Compound, Space group, System, expt., Functional, Remark, Result
Si4GeC2Sn, Pm, +1.5% biaxial strain in the (100) plane, -, GFN1-xTB (tight binding), -, electronic density of states near the Fermi level (within about 0.2 eV) 0.311 states/eV per atom; strain-induced change in total energy 3.731 meV per atom; average in-plane stress (tensile positive) 2.264 GPa
AuAlNBr, R3m, -, -, PBE+D3(BJ), -, electronic density of states near the Fermi level (within about 0.2 eV) 0.456 states/eV per atom; mean carrier speed at the Fermi energy 2.900 10⁵ m/s
Mn2Sb, P4/nmm, +2.25% shear strain between [001] and [110], "unstrained Mn2Sb (Cu2Sb type, P4/nmm): ordered moment 2.1 μB (for Mn, Mn1 site, antiparallel to Mn2)", revTPSS, not the ground state, electronic density of states near the Fermi level (within about 0.2 eV) 0.822 states/eV per atom; near-EF spin polarization -37.50 %; largest on-site spin moment 3.075 μ_B
MoGeSi, I4mm, +2% biaxial strain in the (001) plane, -, DFT (LDA), doubtful, electronic density of states near the Fermi level (within about 0.2 eV) 0.137 states/eV per atom
copper oxide CuO, #131, -, -, DFT-PBE, -, electronic density of states near the Fermi level (within about 0.2 eV) 0.565 states/eV per atom; mean carrier speed at the Fermi energy 2.909 10⁵ m/s
titanium niobium oxide TiNbO4, #115, -, -, DFT (r2SCAN), -, electronic density of states near the Fermi level (within about 0.2 eV) 0.557 states/eV per atom; near-EF spin polarization 97.13 %; largest on-site spin moment 0.421 μ_B
In2BP2As, I-4m2, -, -, DFT-PBEsol, doubtful, electronic density of states near the Fermi level (within about 0.2 eV) 0.076 states/eV per atom
W2MoGe3Si3, #8, -0.75% isotropic strain within the (001) plane, -, rev-vdW-DF2, -, electronic density of states near the Fermi level (within about 0.2 eV) 0.159 states/eV per atom
PbHgSe2, P-6m2, -, -, rev-vdW-DF2, doubtful, electronic density of states near the Fermi level (within about 0.2 eV) 0.176 states/eV per atom
PbBi intermetallic, #123, in the unit cell of NaBi, -, DFT-PBE, -, electronic density of states near the Fermi level (within about 0.2 eV) 0.515 states/eV per atom
tantalum titanium nitride TaTi2N3, #8, -, -, optB88-vdW, -, electronic density of states near the Fermi level (within about 0.2 eV) 0.705 states/eV per atom
Ba2AsTaO6, #123, in the unit cell of Ba2SbTaO6, -, LAK, -, electronic density of states near the Fermi level (within about 0.2 eV) 0.046 states/eV per atom
BaAlSi, P-6m2, -1% biaxial strain in the (0001) plane, -, AM05, -, electronic density of states near the Fermi level (within about 0.2 eV) 0.575 states/eV per atom; mean carrier speed at the Fermi energy 4.217 10⁵ m/s; strain-induced change in total energy 2.497 meV per atom; average in-plane stress (tensile positive) -1.489 GPa
C54 TiGe2, -, -, -, SCAN, -, electronic density of states near the Fermi level (within about 0.2 eV) 0.340 states/eV per atom
cubic Laves phase LaAl2, -, -, -, AM05, -, electronic density of states near the Fermi level (within about 0.2 eV) 0.638 states/eV per atom
PtAgCuAl, Pmmm, "+1% uniaxial strain along [010], other dimensions held", -, DFT-PBEsol, -, electronic density of states near the Fermi level (within about 0.2 eV) 0.374 states/eV per atom; mean carrier speed at the Fermi energy 7.035 10⁵ m/s; strain-induced change in total energy 0.892 meV per atom; uniaxial stress σ (positive in tension) 2.252 GPa
strontium ruthenium oxide SrRuO3, #140, +1.2% isotropic strain within the (001) plane, "unstrained SrRuO3 (perovskite, Pnma): ordered moment 1.4 μB (for Ru, neutron diffraction)", DFT-PBE, -, electronic density of states near the Fermi level (within about 0.2 eV) 0.463 states/eV per atom; near-EF spin polarization -34.52 %; largest on-site spin moment 1.304 μ_B; strain-induced change in total energy 2.834 meV per atom; average in-plane stress (tensile positive) 3.183 GPa
Co4TiAl3 intermetallic, #229, in the unit cell of Co4Al3Fe, -, DFT-PBE, -, electronic density of states near the Fermi level (within about 0.2 eV) 0.578 states/eV per atom; near-EF spin polarization 19.10 %; largest on-site spin moment 0.107 μ_B
Pd3NiGe2Si2, #6, -, -, rSCAN, -, electronic density of states near the Fermi level (within about 0.2 eV) 0.301 states/eV per atom
CaMn2SbBi, #156, -1.6% strain applied along the [11-20] axis, -, DFT-PBEsol, doubtful, electronic density of states near the Fermi level (within about 0.2 eV) 0.350 states/eV per atom
cobalt vanadium telluride CoVTe4, #187, -, -, rev-vdW-DF2, -, electronic density of states near the Fermi level (within about 0.2 eV) 0.658 states/eV per atom; near-EF spin polarization -35.71 %; largest on-site spin moment 0.740 μ_B
titanium rhenium sulfide TiReS4, #187, -, -, PBE+D3(BJ), -, electronic density of states near the Fermi level (within about 0.2 eV) 0.656 states/eV per atom; near-EF spin polarization 31.64 %; largest on-site spin moment 0.253 μ_B
Ge3C, #115, -, -, DFT (r2SCAN), -, electronic density of states near the Fermi level (within about 0.2 eV) 0.058 states/eV per atom; GH 76.99 GPa; E_Hill 186.1 GPa; elastic stiffness constant C11 204.2 GPa; elastic stiffness constant C12 46.86 GPa; elastic stiffness constant C13 63.88 GPa
Nb2Al2CN3, #65, in the unit cell of Nb2V2CN3, -, DFT-PBEsol, -, electronic density of states near the Fermi level (within about 0.2 eV) 0.258 states/eV per atom
Sc3NSe3, #189, "+3% [11-20] uniaxial strain, lateral dimensions fixed", -, DFT (LDA), -, electronic density of states near the Fermi level (within about 0.2 eV) 0.063 states/eV per atom
η-AuSn4, #68, +1% isotropic strain within the (001) plane, -, revTPSS, -, electronic density of states near the Fermi level (within about 0.2 eV) 0.454 states/eV per atom; strain-induced change in total energy 1.625 meV per atom; average in-plane stress (tensile positive) 1.016 GPa
Cr2MoN3, Immm, -, -, DFT-PBEsol, -, electronic density of states near the Fermi level (within about 0.2 eV) 0.418 states/eV per atom; near-EF spin polarization 2.29 %; largest on-site spin moment 2.484 μ_B
ReSSe, #160, -, -, LDA (VWN), -, electronic density of states near the Fermi level (within about 0.2 eV) 0.679 states/eV per atom; mean carrier speed at the Fermi energy 3.581 10⁵ m/s
rock-salt InN, #225, -, -, rev-vdW-DF2, doubtful, electronic density of states near the Fermi level (within about 0.2 eV) 0.025 states/eV per atom
PdNi3GeSi3, #6, -, -, PW91, -, electronic density of states near the Fermi level (within about 0.2 eV) 0.317 states/eV per atom
Ga2BiI, P-6m2, -, -, optB88-vdW, -, electronic density of states near the Fermi level (within about 0.2 eV) 0.299 states/eV per atom
FePtNi6 intermetallic, #225, -, -, revPBE, -, electronic density of states near the Fermi level (within about 0.2 eV) 1.155 states/eV per atom; near-EF spin polarization -71.38 %; largest on-site spin moment 2.999 μ_B